Computed values

HSE06@PBE run on InAlO3 (space group Cc), -1.5% uniaxial strain along [010] finished: theoretical direct gap Eg,dir = 3.927 eV
AM05 run on rhombohedral AuSbAsBr (space group R3m, No. 160), keeping the AuSbAsI lattice finished: D(E) averaged from about 0.2 eV below to about 0.2 eV above EF = 0.700 states/eV per atom, average electron speed at the Fermi level = 4.595 10⁵ m/s
DFT-PBEsol run on FeCoB2 (space group P21/m), +4.5% uniaxial strain along [001], other dimensions held (remark: doubtful) finished: elastic strain energy = 17.23 meV atom⁻¹
PET-OMat-S (machine-learned potential) run on tetragonal Na2Al2SiGe (space group P4mm, No. 99) (remark: without LO-TO splitting) finished: maximum zone-center phonon frequency (no LO-TO splitting) = 351 1/cm
DFT (LDA) run on tetragonal MoGeSi (space group I4mm, No. 107), -0.75% strain applied along the [001] axis finished: D(E) averaged from about 0.2 eV below to about 0.2 eV above EF = 0.109 states/eV per atom
DFT-PBE run on rhombohedral ordered Ge0.9Si0.1 (space group R3m, No. 160), under biaxial strain of -1.5% in the (10-10) plane finished: elastic strain energy = 5.338 meV atom⁻¹, average in-plane stress (σxx + σyy)/2 (tensile > 0) = -2.318 GPa
MACE-MPA-0 (machine-learned potential) run on rhombohedral Sn2Si3C4Ge (space group R3m, No. 160), under biaxial strain of +1% in the (0001) plane finished: elastic strain energy = 2.001 meV atom⁻¹, average in-plane stress (σxx + σyy)/2 (tensile > 0) = 2.143 GPa
PBE+D3(BJ) run on trigonal ordered GaTe0.5Se0.5 (space group P3m1, No. 156) finished: mass density = 5.265 g/cm^3, average nearest-neighbor distance = 2.511 Å, lattice parameter a = 3.934 Å, c-axis lattice parameter = 32.56 Å
PBE+U run on triclinic Ca4GdAu2 (space group P-1, No. 2) finished: E_form = -0.52 eV per atom
DFT-PBEsol run on monoclinic Zr5C2N3 (space group C2/m, No. 12), -0.75% strain applied along the [100] axis finished: D(E) averaged from about 0.2 eV below to about 0.2 eV above EF = 0.272 states/eV per atom, elastic strain energy = 0.978 meV atom⁻¹, uniaxial stress (tension positive) = -3.384 GPa
revTPSS run on CoIrRu2CuAl5 (space group Pm) (remark: doubtful: it includes the strain energy of another functional's geometry) finished: E_form = -0.66 eV per atom
DFT (LDA) run on monoclinic Fe3CoPt3Ni (space group P2/m, No. 10) finished: D(E) averaged from about 0.2 eV below to about 0.2 eV above EF = 0.807 states/eV per atom, spin polarization ratio near the Fermi energy = -44.39 %, highest spin moment of any atom = 2.746 Bohr magnetons
DFT-PBE run on Au9Ag2CuIn3 (space group P3m1) finished: E_form = -0.03 eV per atom
RPBE run on luzonite AlGa3As4 (space group P-43m) finished: VRH Poisson's ratio = 0.223, theoretical Vickers hardness (Hv, empirical model) = 5.929 GPa, vL (polycrystal) = 4.909 km s⁻¹, transverse elastic wave velocity in the polycrystal = 2.933 km s⁻¹, Debye temperature ΘD from the average sound velocity = 333.3 K
r2SCAN+rVV10 run on hexagonal CdSiN2 (space group P-6m2, No. 187), keeping the ZnSiN2 lattice finished: total density of states (TDOS) at EF = 0.352 states/eV per atom
DFT-PBEsol run on Cs2ThF6 (space group P-62m) (remark: without LO-TO splitting) finished: maximum zone-center phonon frequency (no LO-TO splitting) = 438 1/cm